Simulation summary

Aurivillius-phase SrBi2Ta2O9 in Cmc21, Na on Bi's site, in the growth that favours it most, with chemical potentials relative to the elements of -2.29 eV for Na and -1.57 eV for Bi | r2SCAN with HSE06 band edges (remark: not checked against measurements) | defect formation energy at the valence band maximum (q = +3): -0.63 eV | defect formation energy at the valence band maximum (q = +2): 0.45 eV | defect formation energy at the valence band maximum (q = +1): 1.53 eV | defect formation energy at the valence band maximum (q = -2): 4.82 eV | defect formation energy at mid-gap: 1.05 eV
rhombohedral YOF, As on the O site (As_O), best-case growth conditions for incorporation, μ_As = 0 eV and μ_O = -4.19 eV with the elemental standard states as zero | r2SCAN with HSE06 band edges (remark: an unsure finite-size correction; not checked against measurements) | defect formation energy at the valence band maximum (q = +7): -10.82 eV | defect formation energy at the valence band maximum (q = +6): -9.15 eV | defect formation energy at the valence band maximum (q = +5): -8.92 eV | defect formation energy at the valence band maximum (q = +4): -6.00 eV
Ga3AlP4 in P-43m, Si on P's site, an ordered alloy, in the growth that favours it most, with chemical potentials relative to the elements of 0 eV for Si and -1.05 eV for P | r2SCAN with HSE06 band edges (remark: not checked against measurements) | defect formation energy at the valence band maximum (q = -1): 1.85 eV | defect formation energy at mid-gap: 0.71 eV
ordered GeSe0.75S0.25 in P-1, no. 2, Mg interstitial (Mg_i), ordered alloy, chemical potentials referenced to the elemental phases | HSE06 (remark: a lower state may be missing; the guest may have taken a host atom's site; not checked against measurements) | defect formation energy at the valence band maximum (q = 0): 0.18 eV